Calculated properties

Task: estimate the DFT-r2SCAN result for a Ge dangling bond bonded to two Si atoms and one Ge atom near the interface between SiO₂ and fully relaxed Si₀.₂₅Ge₀.₇₅(001) (0.9 Å into the Si0.25Ge0.75 from interface 1, total charge 0, reaction: Ge• + H2O → Ge-OH + H) (remark: one path at one site in one model; the released atom ends up bonded, not free; the products have a lower arrangement; not checked against measurements).
Answer: final-state energy relative to the isolated neutral dangling bond and gas-phase H₂O 0.32 eV